DFT results

* Rb2SCl6 (space group Fm-3m, No. 225), [111] axis strained by +1%, remaining dimensions unchanged: B1WC computed band-gap energy 3.06 eV
* B1 gallium(III) antimonide: RPA@r²SCAN energy relative to zinc blende 269.7 meV atom⁻¹
* Pd3ZnY2 (space group R-3m, No. 166): GGA-PBEsol computed band-gap energy 0.00 eV
* Al3P2As (space group C222, No. 21), P = 1.5 GPa: GFN1-xTB (tight binding) cell volume per atom 21.0 Å³ per atom